Compound & Symmetry & Case & Theory & Result & experiment \\
\hline
CsRbI2 & R-3m & (11-20) surface, 8.1 Å film & GGA-PBE & surface energy per unit area 0.1 J m-2 & - \\
Mg2SiO4 & Fd-3m & - & HSE06@PBE & computed E$_g$ 7.0 eV & Mg2SiO4 (forsterite, Pnma): band gap 8.7 eV (300 K, normal-incidence specular reflectance) \\